Simulation summary

With r2SCAN, we obtain for SrAg2SiS4 (I222) a high-frequency relative permittivity of 5.74, a lattice contribution to the static dielectric constant of 6.58, a n of 2.40, an optical birefringence of 0.212, a sub-bandgap reflectance of 0.169 and an electronic polarizability of 25.7 Å³ per formula unit.

Calculations on Cu2GaAlO4 (P-3m1) with r2SCAN yield a high-frequency relative permittivity of 5.36, a lattice contribution to the static dielectric constant of 4.06, a n of 2.32, an optical birefringence of 0.334, a sub-bandgap reflectance of 0.157 and an electronic polarizability of 11.8 Å³ per formula unit.

With HSE06, we obtain for Y2Ti4O11 (C2/c) a high-frequency relative permittivity of 4.52, a n of 2.13, an optical birefringence of 0.119, a sub-bandgap reflectance of 0.130 and an electronic polarizability of 25.5 Å³ per formula unit.

With r²SCAN+U and HSE06, we obtain for CaCo2F6 (P-31m) a high-frequency relative permittivity of 2.19, a lattice contribution to the static dielectric constant of 3.96, a n of 1.48, an optical birefringence of 0.044, a sub-bandgap reflectance of 0.038 and an electronic polarizability of 8.01 Å³ per formula unit.

With HSE06, we obtain for Na2AgSb (Cmcm) a high-frequency relative permittivity of 9.93, a n of 3.15, an optical birefringence of 0.784, a sub-bandgap reflectance of 0.268 and an electronic polarizability of 18.4 Å³ per formula unit.

With HSE06, we obtain for Ag3ZnF8 (Cm) a high-frequency relative permittivity of 3.21, a n of 1.79, an optical birefringence of 0.465, a sub-bandgap reflectance of 0.080 and an electronic polarizability of 19.9 Å³ per formula unit.

With r²SCAN and r²SCAN+rVV10, we obtain for BaSr3Sb2O (I4mm) a high-frequency relative permittivity of 7.38, a lattice contribution to the static dielectric constant of 9.81, a n of 2.72, an optical birefringence of 0.113, a sub-bandgap reflectance of 0.213 and an electronic polarizability of 35.9 Å³ per formula unit.

Calculations on NaGdTiO4 (P4/nmm) with r²SCAN and HSE06 yield a high-frequency relative permittivity of 3.92, a lattice contribution to the static dielectric constant of 27.4, a n of 1.98, an optical birefringence of 0.066, a sub-bandgap reflectance of 0.108 and an electronic polarizability of 10.3 Å³ per formula unit.

Calculations on Cu3NbTe3Se (R3m) with r²SCAN and r²SCAN+rVV10 yield a high-frequency relative permittivity of 8.87, a lattice contribution to the static dielectric constant of 0.33, a n of 2.98, an optical birefringence of 0.104, a sub-bandgap reflectance of 0.247 and an electronic polarizability of 34.4 Å³ per formula unit.

Calculations on two-layer pseudowollastonite (CaSiO3) with r2SCAN yield a high-frequency relative permittivity of 2.72, a lattice contribution to the static dielectric constant of 6.43, a n of 1.65, an optical birefringence of 0.040, a sub-bandgap reflectance of 0.060 and an electronic polarizability of 5.73 Å³ per formula unit. In experiments on it, the refractive index is 1.611 (pseudowollastonite, at 589 nm). In experiments on CaSiO3 (wollastonite, triclinic, P-1), the size of the birefringence is 0.014 (at 589 nm, natural mineral).

With r²SCAN and r²SCAN+rVV10, we obtain for C6H8BKN4 (Cmc21) a high-frequency relative permittivity of 2.57, a lattice contribution to the static dielectric constant of 0.77, a n of 1.60, an optical birefringence of 0.059, a sub-bandgap reflectance of 0.054 and an electronic polarizability of 17.1 Å³ per formula unit.

With HSE06, we obtain for HgP2 (R3m) a high-frequency relative permittivity of 17.5, a n of 4.18, an optical birefringence of 1.267, a sub-bandgap reflectance of 0.377 and an electronic polarizability of 13.8 Å³ per formula unit.

With HSE06, we obtain for NiCoMnF6 (P42nm) a high-frequency relative permittivity of 2.39, a n of 1.55, an optical birefringence of 0.026, a sub-bandgap reflectance of 0.046 and an electronic polarizability of 8.15 Å³ per formula unit.

With HSE06, we obtain for BaLaNiNbO6 (P1) a high-frequency relative permittivity of 4.68, a n of 2.16, an optical birefringence of 0.035, a sub-bandgap reflectance of 0.135 and an electronic polarizability of 17.2 Å³ per formula unit.

With r2SCAN, we obtain for NaSm3SiS7 (P63) a high-frequency relative permittivity of 6.30, a lattice contribution to the static dielectric constant of 8.92, a n of 2.51, an optical birefringence of 0.020, a sub-bandgap reflectance of 0.185 and an electronic polarizability of 39.0 Å³ per formula unit.

Calculations on K2CuAs (Cmcm) with HSE06 yield a high-frequency relative permittivity of 5.58, a n of 2.36, an optical birefringence of 0.398, a sub-bandgap reflectance of 0.164 and an electronic polarizability of 15.6 Å³ per formula unit.

Calculations on Tl2BaMo2O8 (R-3m) with HSE06 yield a high-frequency relative permittivity of 3.71, a n of 1.93, an optical birefringence of 0.007, a sub-bandgap reflectance of 0.100 and an electronic polarizability of 26.5 Å³ per formula unit.

Calculations on Ag2Sc2TiS6 (P-31m) with r2SCAN yield a high-frequency relative permittivity of 11.4, a lattice contribution to the static dielectric constant of 23.7, a n of 3.38, an optical birefringence of 0.146, a sub-bandgap reflectance of 0.296 and an electronic polarizability of 40.0 Å³ per formula unit.

Calculations on Ni3O4 (Cmmm) with HSE06 yield a high-frequency relative permittivity of 6.00, a n of 2.45, an optical birefringence of 0.648, a sub-bandgap reflectance of 0.177 and an electronic polarizability of 10.4 Å³ per formula unit.

With HSE06, we obtain for ZnCrRhO4 (Imma) a high-frequency relative permittivity of 4.99, a n of 2.23, an optical birefringence of 0.111, a sub-bandgap reflectance of 0.145 and an electronic polarizability of 10.2 Å³ per formula unit.

With HSE06, we obtain for Ge2MoO6 (C2/c) a high-frequency relative permittivity of 3.70, a n of 1.92, an optical birefringence of 0.097, a sub-bandgap reflectance of 0.100 and an electronic polarizability of 13.5 Å³ per formula unit.

With r²SCAN+U and HSE06, we obtain for FeCr2SeS3 (Cm) a high-frequency relative permittivity of 8.90, a lattice contribution to the static dielectric constant of 4.67, a n of 2.98, an optical birefringence of 0.287, a sub-bandgap reflectance of 0.248 and an electronic polarizability of 22.1 Å³ per formula unit.

Calculations on magnetoplumbite-type SrAl12O19 with r2SCAN (remark: has imaginary modes) yield a high-frequency relative permittivity of 3.09, a n of 1.76, an optical birefringence of 0.003, a sub-bandgap reflectance of 0.075, an electronic polarizability of 28.9 Å³ per formula unit and a maximum polar LO phonon wavenumber of 917 cm^-1. Experiment gives SrAl12O19 (P63/mmc) a refractive index of 1.694 (at 589 nm, least principal value).

With HSE06, we obtain for InWO4 (P21/c) a high-frequency relative permittivity of 6.83, a n of 2.61, an optical birefringence of 0.439, a sub-bandgap reflectance of 0.199 and an electronic polarizability of 11.5 Å³ per formula unit.